Crystal & Symmetry & Case & Method & ΔE$_{sub}$ [eV] \\
\hline
ZrNiSi & P4/nmm & substitutional aluminum impurity at the nickel site, 1 in 8 & HSE06 & 0.30 \\